First-principles data

Within HSE06 hybrid DFT, Ag_i in m-HfO2 (charge 0, spin 1/2, about C1 symmetry, nucleus: Hf with 7 O at 2.03 to 2.30 Å, 4.36 Å from the atom with the most spin) (remark: hardly checked against measurements for such a metal; this charge is never the stable one; the orbital term is left out, and may be large; the isotropic part lacks core polarization) is found to have a ¹⁷⁷Hf Fermi contact hyperfine interaction of 38.0 MHz and a dipolar ¹⁷⁷Hf hyperfine coupling constant T (A∥ = a_iso + 2T) of 1.06 MHz.